r2SCAN gives CsPd<sub>9</sub>Ag<sub>6</sub>S<sub>2</sub> (P-3) a modulus of elasticity in shear of 24 GPa and a modulus of elasticity in tension of 63 GPa.